Simulation summary

r2SCAN+rVV10 with HSE06 band edges run on hexagonal CuS(0001)/orthorhombic AlInN2(010) [wurtzite (10-10)] Schottky contact (remark: this method failed a lab check: a barrier's change between two metals on one substrate) finished: n-type barrier height = 1.08 eV, p-type barrier height = 1.44 eV
r2SCAN+rVV10 with HSE06 band edges run on hexagonal NiSb(0001)/trigonal CaIr2P2(0001) Schottky contact (remark: this method failed a lab check: a barrier's change between two metals on one substrate) finished: n-type barrier height = 0.40 eV
r2SCAN+rVV10 with HSE06 band edges run on Cmcm Pd3S(110) on P63/mmc K3Bi(10-10) (remark: this method failed a lab check: a barrier's change between two metals on one substrate) finished: n-type barrier height = 0.16 eV, p-type barrier height = -0.10 eV
r2SCAN+rVV10 with HSE06 band edges run on hexagonal C(0001)/trigonal GeO2(10-10) Schottky contact (remark: this method failed a lab check: a barrier's change between two metals on one substrate) finished: n-type barrier height = 0.37 eV, p-type barrier height = 5.06 eV
r2SCAN+rVV10 with HSE06 band edges run on Fe2P-type Pd2Si(10-10)/cubic GaAs(110) Schottky contact (remark: this method failed a lab check: a barrier's change between two metals on one substrate) finished: n-type barrier height = 0.84 eV, p-type barrier height = 0.46 eV
r2SCAN+rVV10 with HSE06 band edges run on tetragonal TaAs(001)/tetragonal TmOI(001) Schottky contact (remark: this method failed a lab check: a barrier's change between two metals on one substrate; 4f levels left out) finished: n-type barrier height = 1.80 eV, p-type barrier height = 2.21 eV
r2SCAN+rVV10 with HSE06 band edges run on ML Bi2Se3 supported on In(001) (remark: this method failed a lab check: a barrier's change between two contacts, against spectra) finished: n-type barrier height = -0.966 eV, p-type barrier height = 1.738 eV
r2SCAN+rVV10 with HSE06 band edges run on Fm-3m TaN(100) on F-43m BAs(100) (remark: this method failed a lab check: a barrier's change between two metals on one substrate) finished: n-type barrier height = 1.45 eV, p-type barrier height = 0.30 eV
r2SCAN+rVV10 with HSE06 band edges run on ML BiOBr supported on IrO2(110) (remark: the sheet didn't stay whole; this method failed a lab check: a barrier's change between two contacts, against spectra) finished: n-type barrier height = -0.104 eV
r2SCAN+rVV10 with HSE06 band edges run on Si3N4(10−10) (α-silicon nitride type) with a TiAl(101) overlayer finished: n-type barrier height = 3.50 eV
r2SCAN+rVV10 with HSE06 band edges run on P63/mmc Er(0001) on R-3 ZnSnF6(01-12) (remark: this method failed a lab check: a barrier's change between two metals on one substrate; 4f levels left out) finished: n-type barrier height = 0.25 eV
r2SCAN with hybrid band edges run on amorphous AlNbO4 on a 4H-SiC substrate (remark: a learned potential made the glass; this method failed a lab check: barrier for electrons) finished: conduction band offset (insulator relative to the semiconductor) = -0.022 eV
r2SCAN with HSE06 band edges run on film of Rh2Si on InGaAs2(001) (remark: this method failed a lab check: a barrier's change between two contacts on one III–V crystal; this method failed a lab check: a barrier's change between two nitrides or other such compounds on Si or Ge) finished: n-type barrier height = 0.11 eV, p-type barrier height = 0.41 eV
r2SCAN+rVV10 with HSE06 band edges run on Im-3m Mo(110) on Im-3 IrSb3(110) (remark: this method failed a lab check: a barrier's change between two metals on one substrate) finished: n-type barrier height = 0.58 eV, p-type barrier height = 0.12 eV
r2SCAN with HSE06 band edges run on film of Bi on AlGaSb2(110) (remark: this method failed a lab check: a barrier's change between two contacts on one III–V crystal; this method failed a lab check: a barrier's change between two nitrides or other such compounds on Si or Ge) finished: n-type barrier height = 0.58 eV, p-type barrier height = 0.27 eV
r2SCAN with hybrid band edges run on amorphous AlO1.09N0.27 on a ML WSe2 substrate (remark: a learned potential made the glass; this method failed its lab check) finished: conduction band offset (insulator relative to the semiconductor) = 1.247 eV